Q: What does DD-PBE0 on HSE06 geometries give for Ba on Hf's site next to interstitial Cu in monoclinic HfO2 (P21/c) (charge 0, spin 1/2, about C1 symmetry, nucleus: Ba with 7 O at 2.35 to 2.62 Å, part of the defect, 3.13 Å from the atom with the most spin)?
A: The net spin within the atom's Voronoi cell is -0.001 electrons.

Task: estimate the r2SCAN meta-GGA result for the point defect Rh_Be in wurtzite BeO.
Answer: r_min(Rh–O), charge state q = 0 2.01 Å, off-center distance of the Rh dopant, charge state 0 0.03 Å, r_min(Rh–O), charge state q = -1 2.06 Å, off-center distance of the Rh dopant, charge state -1 0.16 Å, r_min(Rh–O), charge state q = -2 2.05 Å and off-center distance of the Rh dopant, charge state -2 0.26 Å

Task: estimate the HSE06 hybrid DFT result for Ti on Si's site with added H near the interface of HfO2/SiO2 on Si0.75Ge0.25(001) strained to Si (3.2 Å into the Si0.75Ge0.25 from interface 1, the upper (001) face of Si0.75Ge0.25 against SiO2) (remark: one site in one model; not checked against measurements).
Answer: binding energy of H relative to a free H atom (positive if bound), charge state -1 before and after binding 2.22 eV, H binding energy Eb (free-atom reference, positive if bound, EF at Si0.75Ge0.25 midgap) 2.20 eV and energy released on binding a free H atom with the Fermi level at the bottom of the Si0.75Ge0.25 conduction band 2.22 eV

Q: What does r²SCAN ΔSCF give for the nearest metal to an H on metal at interstitial H (charge -1) in a-InGaZnO (In:Ga:Zn = 1:4:1) (remark: not checked against measurements; a learned potential made the glass; some sites include a lasting rearrangement of the glass; most sites probably have a lower form)?
A: The 1σ spread of the Ga 2p core-level binding-energy shift over 21 sites where that atom is Ga is 0.26 eV, the 1σ spread of the In 3d core-level binding-energy shift over 6 sites where that atom is In is 0.28 eV and the 1σ spread of the Zn 2p core-level binding-energy shift over 5 sites where that atom is Zn is 0.32 eV.

Task: estimate the TASK result for P on In's site near the interface of pseudomorphic In0.5Ga0.5As on InP(001) (6.8 Å into the InP from interface 1, at a site bonded to 4 P) (remark: one site in one model; the same calculation in HSE06 missed its lab check).
Answer: effective correlation energy U for defect charge q = +1 0.13 eV and effective correlation energy U for defect charge q = 0 0.61 eV

Task: estimate the HSE06 hybrid DFT result for the Zr_Ga–Ca_Ga center in monoclinic Ga2O3 (charge +1, spin 1/2, on the Ga site with 6 O at a mean 2.00 Å and the Ga site with 6 O at a mean 2.00 Å, about C1 symmetry, nucleus: O with 3 Ga at 1.84 to 1.97 Å, 2.77 Å from the atom with the most spin).
Answer: isotropic ¹⁷O HFCC -14.1 MHz, anisotropic part b of the ¹⁷O hyperfine interaction (A∥ = a_iso + 2b) -11.6 MHz, ¹⁷O CQ 4.19 MHz, η_EFG 0.49, net spin within the atom's Voronoi cell 0.065 electrons and net s-electron spin within the atom's projector augmented-wave sphere 0.002 electrons

Task: estimate the LAK ΔSCF on r²SCAN geometries result for an In atom (with a share of the trapped electrons; neighbours O at 2.15, 2.17, 2.20, 2.21 and 2.39 Å; nearest metal In at 2.87 Å; 6.51 Å from the defect) at interstitial H (charge -1; as a hydroxyl; nearest metals Ga at 2.4 Å, Ga at 2.4 Å, In at 3.0 Å, In at 3.0 Å and Zn at 3.3 Å) in amorphous In-Ga-Zn oxide (In:Ga:Zn = 3:1:1) (remark: not checked against measurements; a learned potential made the glass; metals trap two of the electrons, and in HSE06 such forms are almost never as stable as charge +1; includes a lasting rearrangement of the glass; without the cell's charged background, about 0.2 eV higher per unit of positive charge).
Answer: ΔEB(In 3d) with respect to the pristine-film In average -0.37 eV

Q: What does TASK give for V_Si near the interface of SiO2 on the polar faces of 4H-SiC, model 4 (4H-SiC(000-1)/SiO2, C face, interface 2, 1.3 Å inside the SiC, site coordination 4 C) (remark: one site in one model; shallow levels aren't counted; the defect moves or rebonds away from this site; includes a wider rearrangement of the stack)?
A: The most stable defect charge state at the valence-band edge of 4H-SiC is 2 e and the lowest-formation-energy charge state at the 4H-SiC conduction band minimum is -1 e.

Q: What does PBEsol with a finer k-mesh on r²SCAN+rVV10 geometries give for a shorted metal-ferroelectric-metal structure of Pca2_1 Hf0.5Zr0.5O2(001) with Ti-terminated TiN(111) as top and bottom electrodes (8 cation planes thick, ordered alloy, rock-salt TiN strained to fit the film, abrupt single-domain model, polarization counted from cubic fluorite, polarized from bottom to top, with one added O atom in the top electrode, one per 79 Å², neutral cell) (remark: not checked against measurements; an electrode reconstructed; the defect may be spread over several sites; the film became distorted at an interface)?
A: The formation energy of the added O, relative to O2 at 0 K, uncorrected is -4.64 eV.

Task: estimate the r²SCAN+rVV10 result for the band of the C-H stretch of CH bonded to two C and Ru (the higher in wavenumber of 2 such; 6 modes per cell) at the reacting site after the step Ru(EtCp)2 → C14H17Ru* + H* (Ru(EtCp)2 dissociates at a C-H bond of an ethyl's CH3) on Ir(111) with no preadsorbed species (lateral cell size 1.0 nm²) (remark: such values missed their lab check in r2SCAN+rVV10; the product may have lower forms).
Answer: harmonic frequency ω of the band's lowest-frequency mode 3199 cm⁻¹ and maximum harmonic wavenumber among the band's modes 3228 cm⁻¹

Task: estimate the r²SCAN on HSE06 geometries result for Se on Si's site next to interstitial Cl in diamond cubic Si (Fd-3m) (charge 0, spin 1/2, about Cs symmetry, nucleus: Se with 3 Si at 2.41 to 2.47 Å and 1 Cl at 2.69 Å, part of the defect, 2.46 Å from the atom with the most spin) (remark: probably depends on the cell's size; sensitive to the k-mesh; the isotropic part lacks core polarization; in a test radical the isotropic part was over 25% off the all-electron value).
Answer: isotropic part of the ⁷⁷Se hyperfine interaction 392 MHz and ⁷⁷Se dipolar hyperfine constant T (A∥ = A_iso + 2T) 25.8 MHz

Q: What does RPBE ΔSCF on r²SCAN+rVV10 geometries give for an S atom (bonded to 3 Co of the surface) of reacted COS (split into CO (on Co) and S (on Co)) on bare (0001)-oriented cobalt surface (surface coverage 1.19 nm⁻²) (remark: not checked against measurements; other products may be lower)?
A: The ΔBE(S 2p3/2) vs. S bonded to C in COS(g) (adsorbate-free surface work function Φ added) is -4.77 eV.

Q: What does DD-RSH-CAM give for Bi on Al's site in alpha-AlF3 (R-3c) (remark: spin-orbit coupling matters here, and is left out; the host's gap may be too wide)?
A: The (+1/0) donor level above the valence band is 5.58 eV, the (+1/0) donor level below the conduction band is 9.95 eV, the (0/−2) transition level above the valence band is 12.57 eV, the (0/−2) transition level below the conduction band is 2.96 eV, the (−2/−4) transition level above the valence band is 14.40 eV and the (−2/−4) transition level below the conduction band is 1.12 eV.

Q: What does r²SCAN+rVV10 give for the band of the Si-O stretch of OH bonded to Si (mixed with the symmetric N-C stretch of CH3 bonded to N; one mode per cell) at the reacting site after the step O-H* + HfCp(NMe2)3 → O-Hf(NMe2)3* + CpH on α-cristobalite SiO2(101) with a single-silanol density of 4.9 nm⁻² (lateral cell size 1.6 nm²) (remark: not checked against measurements; the product may have lower forms)?
A: The integrated IR absorption intensity per cell, polarised along the surface normal is 1.4 km/mol.

Q: What does ωB97X-D3(BJ) give for the transition state of the gas-phase protolysis WHCp2Cl + HCl → WCp2Cl2 + H2 (singlet-state reaction)?
A: The abs(ν_imag) is 510 cm⁻¹, the W–H distance for the extra bond between the two reactants is 2.47 Å, the W-H Mayer bond order (extra bond between the reactants) is 0.16 and the Σq_Hirshfeld (atoms of reactant 1) is 0.52 e.

Task: estimate the ωB97M-V/SMD//B3LYP-D4 result for the NH3-assisted H2O2 oxidation of the Si-Si bond of the Si model cluster SiHF2-SiH3 in aqueous solution (3 extra waters included explicitly, relative to the preassociated etchant at 1 M, multistep oxidation path) (remark: this method missed its lab check).
Answer: Gibbs free energy of association of the separated reactants into the reactant complex at 25 °C 23.2 kJ mol⁻¹, Gibbs free energy of the first transition state (Si-O bond formation and H transfer) relative to the separated reactants at 25 °C 27.8 kJ mol⁻¹, Gibbs energy of the addition intermediate at 25 °C measured from the isolated reactants -14.6 kJ mol⁻¹, Gibbs free energy of TS2 (Si–O formation, Si–Si and O–O cleavage, H transfer) relative to the separated reactants at 25 °C 17.7 kJ mol⁻¹ and G(product complex) − G(separated reactants) at 25 °C -568.4 kJ mol⁻¹

Q: What does PBEsol ΔSCF on r²SCAN+rVV10 geometries give for a surface Ga atom (bonded to 3 N, and to F of the adsorbate; 0.1 Å below the adsorbate-free surface's top heavy atom; Ga-N 1.89 to 1.94 Å, Ga-adsorbate F 1.92 Å) beside intact adsorbed SiF4 on clean GaN(10-10) surface (surface coverage 1.01 nm⁻²) (remark: its lab check passed, but had no case like this; partly dissociated, with a bond stretched by over 18%)?
A: The Ga 2p3/2 binding energy shift relative to the substrate peak is 1.05 eV.

Q: What does r²SCAN with HSE06 band edges give for Se on O's site in tetragonal PbTiO3 (P4mm) (on the 1b site with 1 Ti neighbours at a mean 1.76 Å) (remark: the host's gap is unsure)?
A: The (+1/0) donor level above the valence band is 0.70 eV and the (+1/0) donor level below the conduction band is 2.36 eV.

Q: What does PBEsol ΔSCF on r²SCAN+rVV10 geometries give for a surface O atom (bonded to 3 Al; accepting an H bond from O; 2.3 Å below the adsorbate-free surface's top heavy atom) beside intact adsorbed acetic acid on hydroxylated (0001) surface of α-Al2O3 with OH coverages of 5.1 nm⁻² (terminal) and 5.1 nm⁻² (bridging) (surface coverage 0.73 nm⁻²) (remark: a bond of the surface opens)?
A: The O 1s binding energy (referenced to the vacuum level of the adsorbate-free surface, calibrated to one measured line) is 536.43 eV and the O 1s binding energy shift relative to the substrate peak is -0.08 eV.

Task: estimate the RPBE//rev-vdW-DF2 result for the splitting of surface-bound NH3 into surface-bound NH2 and H on the ruthenium (10-15) surface already carrying 1.8 ethylcyclopentadienyl ligands per square nanometer (simulation cell of 1.69 nm² in the surface plane) (remark: the clean surface's cell may differ in width).
Answer: ETS(covered) − ETS(clean), both relative to the gas phase 0.59 eV

Task: estimate the r2SCAN meta-GGA result for interstitial H next to interstitial H in zinc-blende CdTe (F-43m) (charge 0, D2d symmetry, atom: the other of the defect's two H, with 1 H as neighbours).
Answer: Einstein frequency along the stiffest axis (all other atoms fixed) 3019 cm⁻¹ and ν̃_E (intermediate-stiffness axis, all other atoms fixed) 432 cm⁻¹

Q: What does r²SCAN on HSE06 geometries give for the point defect Fe_Si in 3C-SiC (3C polytype, charge -1, spin 5/2, about Td symmetry, nucleus: Si with 4 C at 1.88 to 1.89 Å, 4.35 Å from the atom with the most spin, mean of 6 alike)?
A: The net spin within the atom's Voronoi cell is 0.000 electrons.

Task: estimate the r²SCAN+rVV10 result for the point defect Pd_Ga in Al1 Ga1 Sb2 (P-4m2) (ordered alloy).
Answer: Bader charge on Pd for defect charge state q = 0 -0.42 e and Bader charge on Pd for defect charge state q = -2 -0.49 e

Task: estimate the DFT (PBEsol) result for zinc atom replacing aluminum at the Σ3 [1-10](111) symmetric tilt grain boundary in IrAl of CsCl type (solute concentration at the boundary of 1 atom/0.62 nm²) (remark: not checked against measurements; the fracture surfaces are metastable).
Answer: Rice-Wang strengthening energy per solute atom (positive = strengthening, negative = embrittling), solute in its most stable site on either fracture surface -0.01 eV

Q: What does DFT (PBEsol) give for scandium at the Σ7 (321)[-111] symmetric tilt grain boundary in body-centered cubic molybdenum (solute concentration at the boundary of 1 atom/0.93 nm²) (remark: the same calculation in r2SCAN missed its lab check)?
A: The E_seg,min (from a bulk Mo substitutional site, negative if bound) is -0.69 eV.

Q: What does r²SCAN+rVV10//rev-vdW-DF2 give for the dissociation of adsorbed Al(CH3)3 into adsorbed Al(CH3)2 and CH3 on mixed Al/Co-terminated CoAl(110) precovered with 14.3 aluminum atoms per nm² (simulation cell of 0.91 nm² in the surface plane) (remark: this method puts whole depositions too far uphill; an adsorbed state may be short-lived; it may split as it lands; the slab's lower magnetic state isn't used)?
A: The energy of reaction with all species adsorbed separately is -0.19 eV.

Task: estimate the rev-vdW-DF2 result for an atom of iodine bound to the silicon-terminated (10-12) face of TaSi2 already covered with 9.2 chlorine atoms per square nanometer (simulation cell of 1.53 nm² in the surface plane) (remark: the surface itself rearranges; the layer has a lower arrangement that the search missed; may include a further rebuilding of the surface; the layer is metastable).
Answer: net Bader charge of the adsorbate -0.34 e, adsorption-induced work function change 0.00 eV and ω_max of the adsorbate (harmonic) 123 cm⁻¹

Task: estimate the PBEsol on HSE06 geometries result for the point defect Hf_Al in wurtzite AlN (P63mc) (charge 0, spin 1/2, about Cs symmetry, nucleus: Hf with 5 N at 2.02 to 2.94 Å, part of the defect and with the most spin) (remark: hardly checked against measurements for such a metal; the orbital term is left out, and may be large; the isotropic part lacks core polarization).
Answer: A_iso(¹⁷⁷Hf) 113 MHz and ¹⁷⁷Hf anisotropic hyperfine parameter b (A∥ = a + 2b) 20.9 MHz

Task: estimate the LAK ΔSCF on r²SCAN geometries result for a W atom (bonded to 1 N at 1.93 Å, 1 O at 2.03 Å and 6 W at 2.57 to 3.47 Å; bonded to the added N; in the electrode's outer plane that the polarization points towards) at N on O's site (in the electrode's outer plane that the polarization points towards) in a stack of orthorhombic Hf0.5Zr0.5O2 between W(001) electrodes with 6.0 more O per nm² (remark: atoms' shifts narrowly missed their lab check; one small model of the interface; the stack has a lower, rebuilt form; includes a wider rearrangement of the stack; atoms move off their sites).
Answer: W 4f7/2 BE (vs. EF, calibrated to one measured line) 31.43 eV and EB(W 4f) − mean EB(W 4f, defect-free electrode interior) 0.39 eV

Task: estimate the r²SCAN ΔSCF on HSE06 geometries result for an O atom (bonded to 3 Si at 1.79 to 1.84 Å; 3.9 Å from the defect's centre; 4.8 Å into the amorphous SiO2 from the other interface) at an O vacancy (charge +2; 6.2 Å into the amorphous SiO2 from the interface) in a stack of m-HfO2(001) on a-SiO2 (remark: atoms' shifts narrowly missed their lab check; one small model of the interface; includes a wider rearrangement of the stack; not converged with the cell's size).
Answer: O 1s core-level shift relative to the same atom in the defect-free structure 2.40 eV

Q: What does PBEsol on HSE06 geometries give for the point defect Zn_Ti in rutile TiO2 (charge -1, spin 1/2, about Cs symmetry, nucleus: O with 3 Ti at 1.93 to 2.00 Å, 2.72 Å from the atom with the most spin, mean of 2 alike) (remark: this charge is never the stable one)?
A: The isotropic ¹⁷O HFCC is -5.04 MHz, the anisotropic part b of the ¹⁷O hyperfine interaction (A∥ = a_iso + 2b) is -7.33 MHz, the ¹⁷O CQ is 1.04 MHz and the net spin within the atom's Voronoi cell is 0.046 electrons.

Q: What does rev-vdW-DF2 give for the reaction Al(CH3)2Cl* → Al(CH3)Cl* + CH3* on Al-terminated γ-TiAl(110) precovered with 6.6 I per nm² (simulation cell of 1.37 nm² in the surface plane) (remark: this method missed its lab check on clean surfaces' barriers; the saddle has no imaginary mode on a rigid slab; the surface itself rearranges; the layer rearranges into a higher form than its reference, and a lower one may exist; may include a further rebuilding of the surface; it binds differently on the clean surface)?
A: The ETS(covered) − ETS(clean), both relative to the gas phase is 2.33 eV.